AgAl₂O₃I (Cm) was studied in r2SCAN+D4, where its calculated band gap equals 0.0 eV. Within r2SCANh, CsLiSO₄ (lithium cesium sulfate) (F4̄3m) (on the lattice of CsLiSeO4) is found to have a calculated band gap of 6.4 eV. BaSrScTaO6 (Cm) was studied in HLE16, where its mean electronic relative permittivity equals 4.514 and its long-wavelength refractive index (mean over directions) equals 2.125. Within HSE06, SrB₂PtO₆ (R3̄) (at 8 GPa) is found to have a calculated band gap of 4.2 eV.